DFT results

orthorhombic LaO(O₃) (Pmn2₁, #31)
functional: r2SCAN+rVV10
ΔHf: -1.77 eV/atom

alpha-PtO₂ (P3̄m1, #164)
functional: r2SCAN+U
ΔHf: -0.67 eV/atom
lab value: PtO2 (phase not stated): formation enthalpy = -134 kJ/mol (298 K)

rhombohedral BeSiTe₂ (R3m, #160)
functional: r2SCAN+rVV10
ΔHf: -0.08 eV/atom

Zr5Pb2Te (Cmcm)
functional: r2SCAN+rVV10
ΔHf: -0.52 eV/atom